{"formula": "orthorhombic sodium perchlorate", "xc": "optB86b-vdW", "E_f [eV per atom]": -0.66, "measured": "formation enthalpy -383.3 kJ/mol, or -0.6621 eV/atom (298 K)"}